Ag₅Pb₂O₆ (space group P-31m), (11-20)-plane biaxial strain: -1.5% by PET-OMat-S (machine-learned potential) => strain energy E_s 2.893 meV atom⁻¹, average in-plane stress (tensile positive) -1.945 GPa
SnGePb₈ (space group R3m) by DFT (PBE) => ρ 7.478 g/cc, avg. NN distance r_NN 2.948 Å, cell parameter a 4.871 Å, cell length c 59.95 Å, average nearest-neighbor distance at the 4-coordinate Pb site 3.007 Å
Ta₃VO₁₀ (space group Pm), (001)-plane biaxial strain: +3.6% by vdW-DF-cx (remark: doubtful) => direction-averaged hole mass m_h (harmonic mean) 2.898 m0
Ga₄P₃As (space group I-42m) by DFT (PBEsol) => single-crystal elastic constant C13 57.18 GPa, single-crystal elastic constant C33 128.1 GPa, single-crystal elastic constant C44 64.37 GPa, isotropic Poisson ratio (VRH) 0.241, H_V (empirical estimate) 7.650 GPa, aggregate compressional wave velocity V_P 5.753 km s⁻¹